We ran r2SCAN+rVV10 with HSE06 band edges on a film of niobium arsenide (001) on zinc metastannate (11-20) (remark: this method failed a lab check: a barrier's change between two metals on one substrate) and found that its n-type Schottky barrier is -0.19 eV.
When zinc oxide (000-1) covered by Lu5Si3 is calculated with r2SCAN with HSE06 band edges (remark: this method failed its lab check), the n-type Schottky barrier is -0.24 eV.
We ran r2SCAN with hybrid band edges on a-Al2O3/monolayer tungsten diselenide (remark: a learned potential made the glass; this method failed its lab check) and found that its conduction band offset (Al2O3 minus WSe2) is 1.202 eV.
We ran r2SCAN+rVV10 with HSE06 band edges on a film of nickel monosilicide (011) on zinc monoantimonide (001) (remark: this method failed a lab check: a barrier's change between two metals on one substrate) and found that its n-type Schottky barrier is 0.45 eV and its p-type Schottky barrier is 0.13 eV.
When titanium(0001)/orthorhombic perovskite-type lanthanum scandate (010) is calculated with r2SCAN+rVV10 with HSE06 band edges, the n-type Schottky barrier is 1.99 eV.
We ran r2SCAN with HSE06 band edges on InAlAs2(001) covered by PtPb4 (remark: this method failed its lab check) and found that its n-type Schottky barrier is 0.69 eV and its p-type Schottky barrier is 0.67 eV.
We ran r2SCAN with hybrid band edges on amorphous Ti0.8Sr0.2O1.8 on 4H-SiC (remark: a learned potential made the glass; this method failed a lab check: barrier for electrons) and found that its conduction band offset (Ti0.8Sr0.2O1.8 minus 4H-SiC) is -0.172 eV.
When a film of Pd7Se2(10-1) on zinc monoarsenide (100) is calculated with r2SCAN+rVV10 with HSE06 band edges (remark: this method failed a lab check: a barrier's change between two metals on one substrate), the n-type Schottky barrier is 0.71 eV and the p-type Schottky barrier is 0.20 eV.
When a-Sr0.7Al0.3O0.84N0.21/4H-SiC is calculated with r2SCAN with hybrid band edges (remark: a learned potential made the glass; this method failed a lab check: barrier for electrons), the conduction band offset (Sr0.7Al0.3O0.84N0.21 minus 4H-SiC) is -0.354 eV.
When a film of tantalum disulfide (0001) on bismuth telluride (0001) is calculated with r2SCAN+rVV10 with HSE06 band edges (remark: this method failed a lab check: a barrier's change between two metals on one substrate), the n-type Schottky barrier is 0.16 eV and the p-type Schottky barrier is -0.08 eV.
We ran r2SCAN+rVV10 with HSE06 band edges on monolayer bismuth oxyiodide in contact with Nb2CS2 (remark: this method failed a lab check: a barrier's change between two contacts, against spectra) and found that its n-type Schottky barrier is 0.788 eV.
We ran r2SCAN with hybrid band edges on a-Nb0.6Zr0.4O2.3/4H-SiC (remark: a learned potential made the glass; this method failed a lab check: barrier for electrons) and found that its conduction band offset (Nb0.6Zr0.4O2.3 minus 4H-SiC) is -0.174 eV.